Crystal  Case  Method  Remark  Removal energy of the most easily removed site found, with surface species providing any ligands [eV]
Ge(100)-(2×1):H with one H on each dimer atom  removal of one surface atom as GeH(g), 1.28 nm² cell  HSE06//r2SCAN+rVV10  not checked against measurements; an upper bound  5.62